{"compound": "Sc3SiSe2", "space_group": "C2/c", "method": "r2SCAN+rVV10", "elastic shear modulus [GPa]": 59, "E [GPa]": 143}
{"compound": "orthorhombic GdInO3", "method": "r2SCAN meta-GGA", "remark": "the magnetic order is undecided", "net magnetic moment μ [μB/atom]": 0.0}
{"compound": "Mg3CdSe4", "space_group": "No. 221", "method": "G0W0@r2SCAN (with r2SCAN's spin-orbit coupling added)", "calculated E_g^dir (G0W0+SOC) [eV]": 1.57, "calculated ΔE_g (direct minus fundamental, SOC-corrected G0W0) [eV]": 0.57}
{"compound": "In8Ru(PF6)7F6", "space_group": "P-1", "method": "r2SCAN meta-GGA", "enthalpy of formation [eV atom⁻¹]": -2.5}
{"compound": "CrTiSbO6", "space_group": "No. 102", "system": "u: Cr 3", "method": "r2SCAN+U with 3 eV on Cr", "η_OER [V]": 0.60, "reaction Gibbs energy ΔG of the OH-to-O step [eV]": 1.83, "free energy of adsorption ΔG_ads of OH [eV]": 1.40}
{"compound": "Cd2ZnS3", "space_group": "No. 44", "system": "copper replacing zinc (Cu_{Zn})", "method": "r2SCAN, against HSE06's band edges", "donor ionization energy ΔE_D from the conduction band edge [eV]": 2.16, "acceptor level above the VBM [eV]": 1.18, "depth of the deepest CTL from the closest band edge [eV]": 1.18}
{"compound": "LiCrTiO4", "space_group": "P4322", "system": "(001) surface, on: anion", "method": "r2SCAN+U", "ΔE_H* (anion site) [eV]": -0.16}
{"compound": "TiGeTe6", "space_group": "C2/m", "system": "(40-1) surface", "method": "r2SCAN+rVV10", "specific surface energy [J/m²]": 0.2}
{"compound": "Ni4Nb2O9", "space_group": "Pbcn", "method": "r2SCAN+rVV10", "calculated E_g (direct) [eV]": 2.00}
{"compound": "Cd6SiTe8", "space_group": "No. 216", "system": "neutral cadmium vacancy (V_{Cd}), Cd-rich limit", "method": "r2SCAN+rVV10", "formation enthalpy [eV]": 1.2}
{"compound": "TmCuGa", "space_group": "Pnma", "method": "r2SCAN meta-GGA", "B_0 [GPa]": 95}
{"compound": "MgZnTeS", "space_group": "No. 160", "method": "the study of doping limits (r2SCAN+rVV10, against HSE06's band edges)", "n-type doping limit below the conduction band minimum [eV]": 0.31, "p-type pinning energy relative to the VBM [eV]": -0.60}
{"compound": "Mg2Al2Se4S", "space_group": "No. 156", "method": "r2SCAN+rVV10", "net magnetic moment μ [μB/atom]": 0.0}
{"compound": "CaNi7Al16O32", "space_group": "No. 8", "method": "r2SCAN+U", "enthalpy of formation [eV atom⁻¹]": -2.8}
{"compound": "hexagonal antiperovskite Ba3SbN", "system": "oxygen replacing nitrogen (O_{N})", "method": "a hydrogen-like model (on r2SCAN+rVV10's band mass)", "remark": "a hydrogen-like estimate", "HSE06 trap depth of the deepest defect level, relative to the nearest band edge [eV]": 0.01, "dopant donor level below the CBM (HSE06) [eV]": 0.01}
{"compound": "LaCuS3", "space_group": "No. 4", "method": "r2SCAN meta-GGA", "B_0 [GPa]": 69}
{"compound": "FeAlTiO5", "space_group": "No. 8", "method": "r2SCAN+U", "volumetric mass density [g/cm3]": 4.02, "formation energy ΔE_cp relative to the most competing phases [meV atom⁻¹]": 58}
{"compound": "Na2WTe4O12", "space_group": "No. 15", "method": "r2SCAN+rVV10", "net magnetic moment μ [μB/atom]": 0.0}
{"compound": "V4GaC2", "space_group": "Cmcm", "system": "compare: mixture", "method": "LDA against the same mixture relaxed again", "formation energy with respect to competing phases (LDA) [meV atom⁻¹]": 53}
{"compound": "K3TaSe4", "space_group": "No. 62", "method": "r2SCAN+rVV10", "enthalpy of formation [eV atom⁻¹]": -1.3}
{"compound": "Ga2BiP", "space_group": "No. 115", "method": "r2SCAN+rVV10", "area fraction of {001} facets in the Wulff shape [%]": 0.0}
{"compound": "CuMg9O10(30-1)", "space_group": "No. 12", "method": "r2SCAN+U+rVV10", "specific surface energy [J/m²]": 1.2}
{"compound": "Mg2HgCdSe4", "space_group": "No. 121", "method": "r2SCAN+rVV10", "enthalpy of formation [eV atom⁻¹]": -1.0}
{"compound": "BiS2", "space_group": "No. 12", "system": "neutral sulfur vacancy (V_{S})", "method": "r2SCAN+rVV10", "change in net magnetic moment per vacancy [μ_B]": 0.00}